{"compound": "gaseous NbBr3", "system": "name: niobium tribromide", "method": "binary-encounter-Bethe (BEB) theory on G0W0 levels//ωB97X-D3(BJ)", "remark": "not checked against measurements", "Maxwellian EII rate coefficient at kT_e = 2 eV [m³/s]": 7.2e-16, "Maxwellian EII rate coefficient at kT_e = 3 eV [m³/s]": 5.5e-15, "Maxwellian EII rate coefficient at kT_e = 5 eV [m³/s]": 3.2e-14, "Maxwellian EII rate coefficient at kT_e = 10 eV [m³/s]": 1.5e-13}
{"compound": "gaseous MoCl3(NEt2)", "system": "name: trichloro(diethylamido)molybdenum", "method": "binary-encounter-Bethe (BEB) theory on G0W0 levels//ωB97X-D3(BJ)", "remark": "not checked against measurements", "Maxwellian EII rate coefficient at kT_e = 2 eV [m³/s]": 8e-16, "Maxwellian EII rate coefficient at kT_e = 3 eV [m³/s]": 6.4e-15, "Maxwellian EII rate coefficient at kT_e = 5 eV [m³/s]": 4.1e-14, "Maxwellian EII rate coefficient at kT_e = 10 eV [m³/s]": 2.1e-13}
{"compound": "gaseous FeCpEt(CO)2", "system": "name: dicarbonyl(cyclopentadienyl)(ethyl)iron", "method": "binary-encounter-Bethe (BEB) theory on Hartree-Fock orbitals with an ωB97M-V threshold", "remark": "not checked against measurements", "Maxwellian EII rate coefficient at kT_e = 2 eV [m³/s]": 7.8e-16, "Maxwellian EII rate coefficient at kT_e = 3 eV [m³/s]": 5.1e-15, "Maxwellian EII rate coefficient at kT_e = 5 eV [m³/s]": 2.9e-14, "Maxwellian EII rate coefficient at kT_e = 10 eV [m³/s]": 1.5e-13}
{"compound": "gaseous Sb(SiH3)", "system": "name: (silyl)antimony", "method": "binary-encounter-Bethe (BEB) theory on G0W0 levels//ωB97X-D3(BJ)", "remark": "not checked against measurements", "Maxwellian EII rate coefficient at kT_e = 2 eV [m³/s]": 7.5e-16, "Maxwellian EII rate coefficient at kT_e = 3 eV [m³/s]": 4.7e-15, "Maxwellian EII rate coefficient at kT_e = 5 eV [m³/s]": 2.4e-14, "Maxwellian EII rate coefficient at kT_e = 10 eV [m³/s]": 9.8e-14}
{"compound": "gaseous BCl(NEt2)", "system": "name: chloro(diethylamido)boron", "method": "binary-encounter-Bethe (BEB) theory on G0W0 levels//ωB97X-D3(BJ)", "remark": "not checked against measurements", "Maxwellian EII rate coefficient at kT_e = 2 eV [m³/s]": 5.2e-16, "Maxwellian EII rate coefficient at kT_e = 3 eV [m³/s]": 3.9e-15, "Maxwellian EII rate coefficient at kT_e = 5 eV [m³/s]": 2.5e-14, "Maxwellian EII rate coefficient at kT_e = 10 eV [m³/s]": 1.3e-13}
{"compound": "gaseous OsF4", "system": "name: osmium tetrafluoride", "method": "binary-encounter-Bethe (BEB) theory on G0W0 levels//ωB97X-D3(BJ)", "remark": "not checked against measurements; a ground state's spin is unsure", "Maxwellian EII rate coefficient at kT_e = 2 eV [m³/s]": 4.3e-17, "Maxwellian EII rate coefficient at kT_e = 3 eV [m³/s]": 6e-16, "Maxwellian EII rate coefficient at kT_e = 5 eV [m³/s]": 6e-15, "Maxwellian EII rate coefficient at kT_e = 10 eV [m³/s]": 4.4e-14}
{"compound": "gaseous SiFClI", "system": "name: chlorofluoroiodosilyl radical", "method": "binary-encounter-Bethe (BEB) theory on G0W0 levels//ωB97X-D3(BJ)", "remark": "not checked against measurements", "Maxwellian EII rate coefficient at kT_e = 2 eV [m³/s]": 4e-16, "Maxwellian EII rate coefficient at kT_e = 3 eV [m³/s]": 3.2e-15, "Maxwellian EII rate coefficient at kT_e = 5 eV [m³/s]": 2e-14, "Maxwellian EII rate coefficient at kT_e = 10 eV [m³/s]": 9.5e-14}
{"compound": "gaseous ZnCl2(CO)", "system": "name: carbonyldichlorozinc", "method": "binary-encounter-Bethe (BEB) theory on G0W0 levels//ωB97X-D3(BJ)", "remark": "not checked against measurements", "Maxwellian EII rate coefficient at kT_e = 2 eV [m³/s]": 2e-16, "Maxwellian EII rate coefficient at kT_e = 3 eV [m³/s]": 2e-15, "Maxwellian EII rate coefficient at kT_e = 5 eV [m³/s]": 1.4e-14, "Maxwellian EII rate coefficient at kT_e = 10 eV [m³/s]": 7.9e-14}